DFT results

r²SCAN+rVV10 run on BaCuAgSb2 in P4/nmm finished: Sb 5s electron count per atom (filled states) = 1.8, antimony 5s band centre (filled states only, Fermi level at zero) = -9.29 eV, Sb 5p electron count per atom (filled states) = 4.1, antimony 5p band centre (filled states only, Fermi level at zero) = -2.72 eV
r²SCAN run on Nb5Rh in Cmmm finished: Nb 4d electron count per atom (filled states) = 4.2, niobium 4d band centre (filled states only, Fermi level at zero) = -2.00 eV, Rh 4d electron count per atom (filled states) = 8.2, rhodium 4d band centre (filled states only, Fermi level at zero) = -3.31 eV
r²SCAN run on La8MgAl2 in Immm finished: La 5d electron count per atom (filled states) = 2.4, lanthanum 5d band centre (filled states only, Fermi level at zero) = -1.13 eV, La 4f electron count per atom (filled states) = 0.1, lanthanum 4f band centre (filled states only, Fermi level at zero) = -0.78 eV, Al 3p electron count per atom (filled states) = 2.0, aluminum 3p band centre (filled states only, Fermi level at zero) = -1.41 eV
r²SCAN run on Ca2Ag3Zn in Fmmm finished: Ag 4d electron count per atom (filled states) = 9.9, silver 4d band centre (filled states only, Fermi level at zero) = -5.04 eV, Zn 3d electron count per atom (filled states) = 10, zinc 3d band centre (filled states only, Fermi level at zero) = -7.53 eV
r²SCAN+rVV10 run on SrAl2Te2Se2 in Cccm finished: Al 3p electron count per atom (filled states) = 1.7, Te 5s electron count per atom (filled states) = 1.7, occupied Te 5s band center relative to the valence band maximum = -10.41 eV, Te 5p electron count per atom (filled states) = 4.7, occupied Te 5p band center relative to the valence band maximum = -1.79 eV, Se 4p electron count per atom (filled states) = 4.8
r²SCAN+rVV10 run on CsEuMgTe3 in Cmcm finished: Cs 5p electron count per atom (filled states) = 6.0, cesium 5p band centre (filled states only, Fermi level at zero) = -8.14 eV, Eu 5d electron count per atom (filled states) = 1.8, Eu 4f electron count per atom (filled states) = 6.6, europium 4f band centre (filled states only, Fermi level at zero) = -0.64 eV, Te 5s electron count per atom (filled states) = 1.8
r²SCAN run on Y8Mg in Fmmm finished: Y 4d electron count per atom (filled states) = 2.1, yttrium 4d band centre (filled states only, Fermi level at zero) = -0.95 eV
r²SCAN run on VPd9Bi2 in P4/mmm finished: Bi 6p electron count per atom (filled states) = 3.0, bismuth 6p band centre (filled states only, Fermi level at zero) = -4.68 eV
r²SCAN+rVV10 run on C12H38CuN16O12 in P-1 finished: Cu 3d electron count per atom (filled states) = 9.3, occupied Cu 3d band center relative to the valence band maximum = -2.96 eV, C 2p electron count per atom (filled states) = 2.3, occupied C 2p band center relative to the valence band maximum = -6.39 eV, O 2p electron count per atom (filled states) = 4.5, occupied O 2p band center relative to the valence band maximum = -5.11 eV
r²SCAN run on SrBi2Mo4O16 in C2/c finished: Bi 6s electron count per atom (filled states) = 1.8, occupied Bi 6s band center relative to the valence band maximum = -7.82 eV, Bi 6p electron count per atom (filled states) = 1.1, occupied Bi 6p band center relative to the valence band maximum = -4.14 eV, Mo 4d electron count per atom (filled states) = 3.4, occupied Mo 4d band center relative to the valence band maximum = -4.06 eV
r²SCAN run on Ca2Cu4GaSn3 in P-4m2 finished: Cu 3d electron count per atom (filled states) = 9.7, copper 3d band centre (filled states only, Fermi level at zero) = -3.30 eV, Ga 4s electron count per atom (filled states) = 1.4, gallium 4s band centre (filled states only, Fermi level at zero) = -6.13 eV, Ga 4p electron count per atom (filled states) = 2.6, gallium 4p band centre (filled states only, Fermi level at zero) = -3.00 eV
r²SCAN run on MgHgS2 in R3m finished: Hg 5d electron count per atom (filled states) = 10, occupied Hg 5d band center relative to the valence band maximum = -6.19 eV, S 3p electron count per atom (filled states) = 5.2, occupied S 3p band center relative to the valence band maximum = -2.28 eV
r²SCAN run on Fr2LiRh3F12 in R-3m finished: Rh 4d electron count per atom (filled states) = 7.1, occupied Rh 4d band center relative to the valence band maximum = -2.06 eV, F 2p electron count per atom (filled states) = 5.6, occupied F 2p band center relative to the valence band maximum = -4.35 eV
r²SCAN+U run on CoF2 in Pnma finished: Co 3d electron count per atom (filled states) = 7.1, occupied Co 3d band center relative to the valence band maximum = -2.09 eV, F 2p electron count per atom (filled states) = 5.7, occupied F 2p band center relative to the valence band maximum = -4.02 eV
r²SCAN run on CaEu2(BO3)2 in C2/m finished: O 2p electron count per atom (filled states) = 4.9, occupied O 2p band center relative to the valence band maximum = -6.41 eV
r²SCAN run on CuAu5 in P-62m finished: Cu 3d electron count per atom (filled states) = 9.8, copper 3d band centre (filled states only, Fermi level at zero) = -2.26 eV, Au 5d electron count per atom (filled states) = 9.8, gold 5d band centre (filled states only, Fermi level at zero) = -4.39 eV
r²SCAN run on Hf2MoSn in P4/mmm finished: Hf 5d electron count per atom (filled states) = 3.0, hafnium 5d band centre (filled states only, Fermi level at zero) = -2.28 eV, Mo 4d electron count per atom (filled states) = 5.4, molybdenum 4d band centre (filled states only, Fermi level at zero) = -1.91 eV, Sn 5s electron count per atom (filled states) = 1.3, tin 5s band centre (filled states only, Fermi level at zero) = -8.54 eV
r²SCAN run on Tl2ThTeO6 in Fm-3m finished: Tl 6s electron count per atom (filled states) = 1.8, occupied Tl 6s band center relative to the valence band maximum = -3.05 eV, Tl 6p electron count per atom (filled states) = 0.5, occupied Tl 6p band center relative to the valence band maximum = -3.10 eV, Th 6d electron count per atom (filled states) = 1.5, occupied Th 6d band center relative to the valence band maximum = -4.17 eV
r²SCAN run on Zr2CoRhBi2 in Pm finished: Bi 6s electron count per atom (filled states) = 1.6, occupied Bi 6s band center relative to the valence band maximum = -11.46 eV, Bi 6p electron count per atom (filled states) = 3.6, occupied Bi 6p band center relative to the valence band maximum = -3.30 eV
r²SCAN run on Ir3ZnGa2 in P4/mmm finished: Ga 4p electron count per atom (filled states) = 2.2, gallium 4p band centre (filled states only, Fermi level at zero) = -5.18 eV
r²SCAN run on CaPdPtGa2 in I-4m2 finished: Ga 4p electron count per atom (filled states) = 2.4, gallium 4p band centre (filled states only, Fermi level at zero) = -3.17 eV
r²SCAN run on LaZrAsO in P4/nmm finished: La 5d electron count per atom (filled states) = 1.4, lanthanum 5d band centre (filled states only, Fermi level at zero) = -4.08 eV, La 4f electron count per atom (filled states) = 0.2, lanthanum 4f band centre (filled states only, Fermi level at zero) = -3.52 eV, Zr 4d electron count per atom (filled states) = 3.1, zirconium 4d band centre (filled states only, Fermi level at zero) = -1.88 eV
r²SCAN+U run on TiVO4 in C2 finished: Ti 3d electron count per atom (filled states) = 1.9, occupied Ti 3d band center relative to the valence band maximum = -4.79 eV, V 3d electron count per atom (filled states) = 2.9, occupied V 3d band center relative to the valence band maximum = -3.80 eV, O 2p electron count per atom (filled states) = 4.9, occupied O 2p band center relative to the valence band maximum = -3.99 eV
r²SCAN+rVV10 run on CaGaI3 in C2/m finished: Ga 4s electron count per atom (filled states) = 2.0, occupied Ga 4s band center relative to the valence band maximum = -3.41 eV, Ga 4p electron count per atom (filled states) = 1.1, I 5p electron count per atom (filled states) = 5.5, occupied I 5p band center relative to the valence band maximum = -2.03 eV
r²SCAN run on Nd4MnOSe6 in P63mc finished: Nd 5d electron count per atom (filled states) = 1.6, occupied Nd 5d band center relative to the valence band maximum = -2.79 eV, Mn 3d electron count per atom (filled states) = 5.3, occupied Mn 3d band center relative to the valence band maximum = -2.92 eV, O 2p electron count per atom (filled states) = 4.8, occupied O 2p band center relative to the valence band maximum = -3.93 eV
r²SCAN run on ScHf3Zn8 in P3m1 finished: Sc 3d electron count per atom (filled states) = 2.2, scandium 3d band centre (filled states only, Fermi level at zero) = -1.38 eV, Hf 5d electron count per atom (filled states) = 3.6, hafnium 5d band centre (filled states only, Fermi level at zero) = -1.77 eV, Zn 3d electron count per atom (filled states) = 9.9, zinc 3d band centre (filled states only, Fermi level at zero) = -7.42 eV
r²SCAN+rVV10 run on Tl2SeS2 in Cmc21 finished: Tl 6s electron count per atom (filled states) = 1.9, occupied Tl 6s band center relative to the valence band maximum = -4.65 eV, Tl 6p electron count per atom (filled states) = 0.9, Se 4p electron count per atom (filled states) = 3.9, S 3p electron count per atom (filled states) = 4.5, occupied S 3p band center relative to the valence band maximum = -2.76 eV
r²SCAN run on Hf2ZrTiN in P4/mmm finished: N 2p electron count per atom (filled states) = 4.1, nitrogen 2p band centre (filled states only, Fermi level at zero) = -4.84 eV
r²SCAN+U run on KV4(P4O13)(PO4)(P2O7) in P-1 finished: O 2p electron count per atom (filled states) = 5.0, occupied O 2p band center relative to the valence band maximum = -4.63 eV
r²SCAN+U+rVV10 run on Cs3Pb2CuCl9 in C2/m finished: Cs 5p electron count per atom (filled states) = 6.0, occupied Cs 5p band center relative to the valence band maximum = -7.23 eV, Pb 6s electron count per atom (filled states) = 1.9, occupied Pb 6s band center relative to the valence band maximum = -6.33 eV, Pb 6p electron count per atom (filled states) = 1.3, Cu 3d electron count per atom (filled states) = 9.4
r²SCAN+U run on Np2O2Br5 in C2/m finished: Br 4p electron count per atom (filled states) = 5.2, bromine 4p band centre (filled states only, Fermi level at zero) = -1.76 eV
r²SCAN run on Nd10Au3As8O10 in I4/m finished: As 4p electron count per atom (filled states) = 3.6, arsenic 4p band centre (filled states only, Fermi level at zero) = -3.06 eV, O 2p electron count per atom (filled states) = 4.8, oxygen 2p band centre (filled states only, Fermi level at zero) = -4.54 eV